Calculated properties

Q: What does GGA-PBE give for the barium aluminum titanium oxide BaAl₂TiO₆ (space group I4̄2m, No. 121)?
A: The density is 5.118 g/cm³, the mean distance to the nearest neighbour is 1.983 Å, the lattice constant a is 5.438 Å, the lattice constant c is 7.355 Å and the mean distance from the Ba site to its 20 nearest neighbours is 2.955 Å.

Q: What does GGA-PBEsol give for Mg₂InPO₂ (space group I4/mmm, No. 139)?
A: The density is 4.350 g/cm³, the mean distance to the nearest neighbour is 2.185 Å, the lattice constant a is 3.864 Å, the lattice constant c is 11.57 Å and the mean distance from the In site to its 2 nearest neighbours is 2.351 Å.

Q: What does PBE+D3(BJ) give for the tin magnesium oxide SnMgO₂ (space group P4mm, No. 99)?
A: The density is 4.249 g/cm³, the mean distance to the nearest neighbour is 2.057 Å, the lattice constant a is 3.864 Å, the lattice constant c is 4.581 Å and the mean distance from the Mg site to its 4 nearest neighbours is 2.003 Å.

Task: estimate the GGA-PBEsol result for the magnesium zinc antimonide Mg₄ZnSb (space group R3̄m, No. 166).
Answer: density 3.314 g/cm³, mean distance to the nearest neighbour 2.739 Å, lattice constant a 4.567 Å, lattice constant c 23.67 Å and mean distance from the Zn site to its 8 nearest neighbours 2.735 Å

Q: What does GGA-PBE give for CuAu-ordered Ga₀.₅Al₀.₅N?
A: The density is 4.625 g/cm³, the mean distance to the nearest neighbour is 1.923 Å, the lattice constant a is 3.168 Å, the lattice constant c is 4.462 Å and the mean distance from the N site to its 4 nearest neighbours is 1.938 Å.

Q: What does r²SCAN give for ordered InP₀.₃₇₅As₀.₆₂₅ (space group Pm, No. 6) (Pm order with 54% unlike pairs)?
A: The density is 5.246 g/cm³, the mean distance to the nearest neighbour is 2.593 Å, the lattice constant a is 7.386 Å, the lattice constant b is 4.266 Å, the lattice constant c is 14.14 Å and the β of the conventional cell is 100.0 °.

Task: estimate the GGA-PBEsol result for RhNi intermetallic (space group R3̄m, No. 166).
Answer: density 10.97 g/cm³, mean distance to the nearest neighbour 2.564 Å, lattice constant a 2.609 Å, lattice constant c 12.45 Å and mean distance from the Rh site to its 12 nearest neighbours 2.586 Å

As measured, unstrained BP (zincblende, F-43m) has a density of 2.9693 g/cm³.
Task: estimate the GGA-PBE result for zincblende boron phosphide (space group F4̄3m, No. 216) (-3% uniaxial strain along [110]).
Answer: density 3.024 g/cm³, mean distance to the nearest neighbour 1.941 Å, shortest distance from B to its first shell of neighbours 1.941 Å, longest distance from B to its first shell of neighbours 1.966 Å and mean transverse strain 0.337 %

Task: estimate the rev-vdW-DF2 result for Zn2Ge3Cu3O8 (space group P4mm).
Answer: density 5.008 g/cm³, mean distance to the nearest neighbour 1.990 Å, lattice constant a 3.824 Å, lattice constant c 15.13 Å and mean distance from the Cu site to its 4 nearest neighbours 1.941 Å

Task: estimate the GGA-PBEsol result for the calcium lead tin oxide CaPbSn₂O₆ (space group P4mm, No. 99).
Answer: density 7.134 g/cm³, mean distance to the nearest neighbour 2.120 Å, lattice constant a 4.047 Å, lattice constant c 8.255 Å and mean distance from the Sn site to its 6 nearest neighbours 2.047 Å

In experiments on NiB (CrB type, Cmcm), the density is 7.13 g/cm³.
Task: estimate the GGA-PBEsol result for nickel monoboride (space group Pnma, No. 62).
Answer: density 7.332 g/cm³, mean distance to the nearest neighbour 1.947 Å, lattice constant a 5.420 Å, lattice constant b 2.960 Å, lattice constant c 3.924 Å and mean distance from the Ni site to its 7 nearest neighbours 2.135 Å

Q: What does PBE+D3(BJ) give for Nb₂PAsS₆ (space group Cm, No. 8)?
A: The density is 4.104 g/cm³, the mean distance to the nearest neighbour is 2.217 Å, the lattice constant a is 5.711 Å, the lattice constant b is 11.22 Å, the lattice constant c is 6.430 Å and the β of the conventional cell is 108.0 °.

Task: estimate the GGA-PBEsol result for RuWO5 (space group P4/mmm).
Answer: density 5.075 g/cm³, mean distance to the nearest neighbour 1.845 Å, lattice constant a 5.211 Å and lattice constant c 8.794 Å

Q: What does GGA-PBEsol give for ZrSeS (space group Imma, No. 74)?
A: The density is 4.689 g/cm³, the mean distance to the nearest neighbour is 2.592 Å, the lattice constant a is 7.329 Å, the lattice constant b is 7.515 Å, the lattice constant c is 10.40 Å and the mean distance from the Zr site to its 6 nearest neighbours is 2.614 Å.

Task: estimate the r²SCAN result for the cobalt vanadium ruthenium oxide CoV₂RuO₆ (space group R3, No. 146) (remark: doubtful).
Answer: density 5.979 g/cm³, mean distance to the nearest neighbour 1.934 Å, lattice constant a 4.930 Å, lattice constant c 14.17 Å and mean distance from the Co site to its 6 nearest neighbours 2.048 Å

Task: estimate the GGA-PBE result for Mg₇Se₂Te₅ (space group R3m, No. 160).
Answer: density 3.561 g/cm³, mean distance to the nearest neighbour 2.718 Å, lattice constant a 4.495 Å, lattice constant c 77.23 Å and mean distance from the Mg site to its 4 nearest neighbours 2.757 Å